{"formula": "BaMg2Ge2", "case": "(100) surface slab, ≈9 Å thick, Mg → Cd substitution at the outermost Mg sites", "xc": "vdW-DF3-opt2", "WF [eV]": 3.60}
{"formula": "(100)-oriented Zr5Ni2 surface", "sg": "C2/c, monoclinic", "case": "7.6 Å thick", "xc": "r2SCAN+rVV10", "density of states within about 0.2 eV of the Fermi energy [states/eV per atom]": 0.812}
{"formula": "AgIn2SbTe2", "sg": "Cmc21", "case": "(010) surface, 11.8 Å film", "xc": "DFT-r2SCAN", "ionization energy [eV]": 4.96}
{"formula": "(100)-oriented CeTiGe surface", "sg": "I4/mmm, tetragonal", "case": "8.0 Å thick", "xc": "DFT-PBEsol", "density of states within about 0.2 eV of the Fermi energy [states/eV per atom]": 2.949, "degree of spin polarisation around E_F [%]": 50.00, "maximum local spin moment [μ_B]": 1.016}
{"formula": "SrAs2SeS3", "sg": "P1, triclinic", "xc": "MACE-MPA-0 (machine-learned potential)", "incompressibility [GPa]": 20}
{"formula": "(11-20)-oriented ordered In0.5Ga1.5NAs surface", "sg": "P3m1, trigonal", "case": "9.1 Å thick", "xc": "DFT-HSE06", "ionization energy [eV]": 4.82}
{"formula": "(11-20)-oriented RhNiCu2 surface", "sg": "R-3m, rhombohedral", "case": "6.4 Å thick", "xc": "DFT-HSE06", "remark": "doubtful: it includes the strain energy of another functional's geometry", "surface energy [J/m2]": 1.73}
{"formula": "CuAg3Hg2Sn2S4Se4", "sg": "P1, triclinic", "xc": "DFT-r2SCAN", "density [g/cm³]": 5.996, "mean nearest-neighbour (NN) spacing [angstrom]": 2.460, "cell length a [angstrom]": 7.333, "cell parameter along the b axis [angstrom]": 7.351, "unit cell dimension c [angstrom]": 8.088, "mean nearest-neighbour (NN) distance of copper for a coordination number of 4 [angstrom]": 2.387}
{"formula": "(110)-oriented Ba3O2 surface", "sg": "I41md, tetragonal", "case": "10.9 Å thick", "xc": "DFT-PBEsol", "WF [eV]": 2.12}
{"formula": "(110)-oriented RhAuGa3 surface", "sg": "C2/m, monoclinic", "case": "13.1 Å thick", "xc": "HISS", "WF [eV]": 4.66}
{"formula": "(0001)-oriented Mg3Ga surface", "sg": "R-3m, rhombohedral", "case": "9.9 Å thick", "xc": "DFT-r2SCAN", "mean nearest-neighbour (NN) spacing [angstrom]": 2.979, "slab thickness between the outermost nuclei [angstrom]": 7.520, "shortest nearest-neighbor distance [angstrom]": 2.949}
{"formula": "CaNi2Pd2Ga6", "sg": "Amm2, orthorhombic", "xc": "DFT-r2SCAN", "incompressibility [GPa]": 115}